First-principles data

Compound	Space group	Functional	Atomic volume [Å^3/atom]
PtAgCuAl₅	P3m1	MACE-MPA-0 (machine-learned potential)	16.2